Q: What does HISS give for H_i near the interfaces of the Hf₀.₅Zr₀.₅O₂/SiO₂/Si(001) stack (0.7 Å into the amorphous SiO2 from interface 1, the upper (001) face of Si against SiO2, bonded to 2 Si at charge +1, bonded to 1 Si at charge -1) (remark: one site in one model; a metastable level in HSE06; its rebonding leaves an atom further out short of a bond; its depth differs with its charge; the same calculation in HSE06 missed its lab check)?
A: The energy of the +1/0 charge transition level above the valence-band maximum of silicon is 0.91 eV.

Q: What does hybrid DFT (HSE06) give for iron at an interstitial site (Feᵢ) in rhombohedral antimony telluride (R3̄m)?
A: The shortest Fe–Te bond length, q = +2 is 2.82 Å and the shortest Fe–Te bond length, q = +1 is 2.78 Å.

Q: What does ωB97M-V//ωB97X-D3(BJ) give for the product complex of the gas-phase protolysis Co(Me-amd)2 + HI → Co(Me-amd)I + HMe-amd (quartet; HMe-amd: N,N'-dimethylacetamidine, Me-amd: N,N'-dimethylacetamidinate) (remark: not checked against measurements)?
A: The enthalpy change from the free reactants at 298 K is -172.6 kJ/mol.

Q: What does B3LYP-D4/C-PCM give for the aqueous first transition state for F⁻ cleavage of the Si-N linkage in Si(NH₂)₃-NH₂, a cluster representing silicon nitride (1 further explicit water, etchant at 1 mol/L, associative path; at this point: Si-F forms)?
A: The Si–N distance to the leaving group is 1.746 Å, the abs(ν_imag) is 152 cm-1, the Si-F distance (forming bond) is 2.246 Å and the angle between the incoming and leaving groups at the reaction center is 80 degrees.

Q: What does harmonic transition-state theory on RPBE//rev-vdW-DF2 give for the reaction Ti(CH3)Cl3* → Ti(CH3)Cl2* + Cl* on Si-terminated C54-TiSi2(111) precovered with 8.8 CH3 per nm² (1.36 nm² cell) (remark: the surface itself rearranges; an adsorbed state may be short-lived; it may split as it lands; the barrier may be too high, as the path starts above the reactants' lowest state; the layer rearranges into a higher form than its reference, and a lower one may exist; may include a further rebuilding of the surface; may be too fast, as any rise to the separated fragments isn't counted; the reactant is unbound in this method, so this means little)?
A: The log10 of the rate constant of the forward reaction in s⁻¹ at 200 °C is -25.5, the log10 of the rate constant of the forward reaction in s⁻¹ at 300 °C is -19.2 and the log10 of the rate constant of the forward reaction in s⁻¹ at 400 °C is -14.7.

Task: estimate the DFT (r2SCAN) result for P migration by the interstitial mechanism in IrO2 (P42/mnm) (at the highest saddle for diffusion in three dimensions, P next to 3 O) (remark: rough, from a coarse k-mesh).
Answer: relaxation volume 17.9 Å3

Q: What does rev-vdW-DF2 give for CH₂OH* → CHOH* + H* on the Al-terminated NiAl(100) surface (remark: this method missed its lab check)?
A: The activation barrier relative to the adsorbed reactant is 1.50 eV.

Task: estimate the PW6B95-D3(BJ)//ωB97X-D3(BJ) result for the product complex of the gas-phase ligand exchange Ta((CH3)3CN)(N(CH3)2)3 + SiH2I2 → Ta((CH3)3CN)(N(CH3)2)2I + SiH2IN(CH3)2 (singlet) (remark: not checked against measurements).
Answer: enthalpy change from the free reactants at 298 K -153.2 kJ/mol